Simulation summary

Formula & Case & Theory & Result \\
\hline
Ti-doped antipolar orthorhombic Pbca ZrO$_{2}$ with 6.25% of the cation sites occupied by Ti & epitaxially strained to the (001) plane of the polar phase at -2% biaxial strain, in its own lowest-energy orientation, single Zr$_{30}$Ti$_{2}$O$_{64}$ SQS & r²SCAN+rVV10 & average Bader charge per Ti atom 2.35 e; average Bader charge per Zr atom 2.69 e; average Bader charge per O atom -1.33 e \\
Hf$_{0.5}$Zr$_{0.5}$O$_{2}$:Ti (Pca2₁, Ti on 6.25% of cation sites) & epitaxially strained to the (111) plane of the polar phase at -3% biaxial strain, in its own lowest-energy orientation, single Hf$_{15}$Zr$_{15}$Ti$_{2}$O$_{64}$ SQS & r²SCAN+rVV10 & average Bader charge per Ti atom 2.35 e; average Bader charge per Hf atom 2.72 e; average Bader charge per Zr atom 2.68 e; average Bader charge per O atom -1.34 e \\
polar orthorhombic (Pca21) HfO2 with Ti on 6.25% of the cation sites & (111) film at -3% biaxial strain, one quasi-random Hf30Ti2O64 cell & r²SCAN+rVV10 & average Bader charge per Ti atom 2.36 e; average Bader charge per Hf atom 2.72 e; average Bader charge per O atom -1.35 e \\